Computed values

When the (011) face of gamma-Y2Si2O7 (terminated by YO over O, from the bulk band edges) is calculated with DFT-HSE06, the electron affinity is 0.3 eV.

When the (010) face of SiTe2 (Ibam, orthorhombic) (terminated by Te over Si, from the bulk band edges) is calculated with r2SCAN+rVV10, the electron affinity is 4.9 eV.

We ran r2SCAN+rVV10 on the (010) surface of ZnBeTe2 (Pmn21) (ending in ZnTe over BeTe, from the bulk band edges) and found that its electron affinity is 3.1 eV.

We ran DFT-r2SCAN on the (001) face of Cu2GaAlSe4 (I-42m, tetragonal) (terminated by a half layer of Cu over 2 Se, from the bulk band edges) and found that its electron affinity is 4.0 eV.

We ran r2SCAN+rVV10 on the (10-10) face of alpha-MnTe (terminated by Te over 2 Mn, from the bulk band edges) and found that its electron affinity is 4.4 eV.

When the (10-1) face of Sr2ScNbO6 (P21/c, monoclinic) (terminated by O over O and O, from the bulk band edges) is calculated with DFT-HSE06, the electron affinity is 2.6 eV.

We ran r2SCAN+rVV10 on the (101) face of anti-Ruddlesden–Popper Ba4As2O (I4/mmm, tetragonal) (terminated by a half layer of BaO over Ba, from the bulk band edges) and found that its electron affinity is 1.3 eV.

We ran DFT-r2SCAN on the (010) face of RuSbAs (Pmn21, orthorhombic) (terminated by Sb over Ru, from the bulk band edges) and found that its electron affinity is 4.9 eV.